Calculated properties

compound	system	method	remark	result
N-for-O substitution in amorphous Ga-Zn oxide with 5 Ga to every 1 Zn	at an O site originally bonded to Ga at 1.85 Å, Ga at 1.85 Å, Ga at 1.89 Å, Fermi level at the conduction band minimum, against ½N2 and ½O2	HSE06 (relaxed in HSE06)	a learned potential made the glass; not checked against measurements, and a related check on crystals missed; one site in one model	E_form, charge state +1 5.42 eV; E_form, charge state 0 4.75 eV; E_form, charge state -1 2.91 eV
AlH3F adsorbed on Al-terminated Al3Ti(110)	-	r2SCAN+rVV10//rev-vdW-DF2	the same calculation in rev-vdW-DF2 missed its lab check; some starts fell apart, so it may be short-lived	formation energy relative to Al(s), HF(g) and H2(g) -2.52 eV
CH3C adsorbed on Ir(211)	-	optB88-vdW//rev-vdW-DF2	the same calculation in rev-vdW-DF2 missed its lab check	ΔE_form (ref. CH4(g) and H2(g)) 0.78 eV
interstitial O2 in an amorphous In–Ga–Zn oxide with atomic ratio In:Ga:Zn = 10:1:1	at a site beside a void where it rests at charge 0 as a triplet O2 molecule, with O bonded to no metal, and O bonded to In at 2.43 Å, Fermi level at the conduction band minimum, against O2 gas	HISS	a learned potential made the glass; not checked against measurements, and a related check on crystals missed; without dispersion; one site in one model	E_form, charge state 0 1.69 eV; E_form, charge state -1 0.56 eV; E_form, charge state -2 -0.22 eV